First-principles data

| Compound | Symmetry | System | Method | Remark | Result |
|---|---|---|---|---|---|
| ScCu2GaO4 | P-3m1, trigonal | - | HSE06 | - | calculated electronic band gap 2.5 eV |
| ZrSiO4 | - | (001) film, about 13 Å thick | r2SCAN+D3(BJ)-ATM | - | calculated direct band gap 4.674 eV |
| CdSnSbBi | R3m | (11-20) surface, 9.4 Å film | PBEsol | doubtful | WF 4.4 eV |
| Fe4Ni | - | (100) film, about 12 Å thick ({211} on the underlying cubic axes) | r2SCAN | - | WF 4.0 eV |